r2SCAN+rVV10 gives Br3 Gd3 K1 N1 O2 (Fmmm) a magnetization M of 0.00 μB per atom. r2SCAN+rVV10 predicts that Ag2 As3 Li7 (P6<sub>3</sub>/mcm) has a formation energy of -0.62 eV atom⁻¹. r²SCAN gives As10 Fe17 Mo1 Ni1 (P2) a density ρ of 7.48 g/cm³, an energy relative to the most stable decomposition products of 76 meV per atom, a crystal binding energy relative to isolated atoms of 4.11 eV atom⁻¹ and an electronic DOS g(E<sub>F</sub>) of 0.52 per eV per atom. HSE06, as a correction to r2SCAN+rVV10 predicts that perovskite LaRhO<sub>3</sub>(201) surface (remark: about 0.4 eV less on a face of like energy) has an ionisation energy calculated with HSE06 of 4.68 eV and an EA (HSE06) of 2.53 eV. r2SCAN+U gives Cr1 Li1 O4 Ti1 (P4<sub>1</sub>22) a computed direct band gap of 2.64 eV. r²SCAN gives Zr2NbC3 (P63/mmc) a shear elastic modulus of 149 GPa and a Young's modulus of elasticity of 374 GPa. r²SCAN predicts that O9 Ru2 Sr2 (P-1) has a volume of 15.3 Å3/atom. r2SCAN+rVV10 gives the neutral V<sub>Bi</sub> defect in Ba4 Bi2 S7 (R-3m) a total magnetic moment change ΔM upon vacancy formation of 0.00 μB.